First-principles data

At the ωB97X-D3(BJ) level, gaseous Ge(NHMe)4⁺ (doublet, cation of: tetrakis(methylamino)germane) shows a zero-point energy of 5.911 eV.

According to RPBE//rev-vdW-DF2, CH3C(C)O adsorbed on Cu(111) (remark: the same calculation in rev-vdW-DF2 missed its lab check) has a formation energy (against CH4(g), H2O(g) and H2(g)) of 5.62 eV.

According to RPBE//r2SCAN+rVV10, the etch step (*Si)2(*SiH)SiF + HF(g) → (*Si)2SiF2 + *SiH2 (HF breaking the Si-Si dimer bond) on Si(100)-(2×1) passivated with one H per dimer atom (two per dimer) (cell area 1.18 nm²) (remark: not checked against measurements) has an adsorption energy before reaction (negative if bound) of -0.07 eV and a reaction energy (from the separated reactants to the product) of -0.97 eV.

According to PBEsol ΔSCF on r2SCAN+rVV10 geometries, a surface Ni atom (bonded to 6 Al and 4 Ni, and to Al of the adsorbate; 0.2 Å below the adsorbate-free surface's top heavy atom) beside intact adsorbed AlHMe2 on pristine NiAl (110) facet (adsorbed at an areal density of 1.08/nm²) (remark: its lab check passed, but had no case like this; partly dissociated, with a bond stretched by over 18%) has a core-level Ni 2p3/2 binding energy (from the Fermi level, calibrated to one measured line) of 852.84 eV and a core-level Ni 2p3/2 binding-energy shift (relative to the substrate's own line) of -0.03 eV.

According to RPBE//rev-vdW-DF2, Si3H8 on Si/Ti-terminated Ti5Si3(0001) (remark: the same calculation in rev-vdW-DF2 missed its lab check on binding energies; its magnetic state may differ from rev-vdW-DF2's; the program warned about an electronic state) has a harmonic free energy of adsorption at 10 Pa (200 °C) of -0.11 eV, a harmonic free energy of adsorption at 10 Pa (300 °C) of 0.18 eV and a harmonic free energy of adsorption at 10 Pa (400 °C) of 0.46 eV.

At the rev-vdW-DF2//r2SCAN+rVV10 level, tetrakis(dimethylamido)hafnium adsorbed on a full inhibitor layer of trimethoxy(phenyl)silane (bound by SiPh(OMe)3 + H* → SiC8H11O2* + CH4O; 2.1 per nm²) on a-SiO2 slab with 4.1 surface OH per nm² (supercell area of 1.45 nm²) (remark: not checked against measurements; one patch of a glass that a learned potential made; the slab has a lower form) shows a molecular adsorption energy (negative if bound) of -0.78 eV.

According to rev-vdW-DF2//r2SCAN+rVV10, CF2 adsorbed at the hydroxylated (001) surface of anatase TiO2, with a terminal OH density of 4.7 nm⁻² (molecular adsorption, coverage 0.78 nm⁻²) (remark: not checked against measurements; the gap nearly closes, so it's sensitive to the cell and method; the real surface's reconstruction is left out; a bond of the surface opens) has an adsorption energy (negative if bound) of -1.47 eV.

According to RPBE//rev-vdW-DF2, AlH(CH3)2Br* -> Al(CH3)2Br* + H* on γ-TiAl(110) with Al termination (remark: this method puts whole depositions too far uphill; a bond is so stretched that an adsorbate may be little more than its pieces) has a reaction energy (each species adsorbed separately) of -0.56 eV.